We ran hybrid DFT (HSE06) on InGa2N3 (Imm2) (at 2.5 GPa) and found that its calculated minimum vertical band gap is 1.973 eV.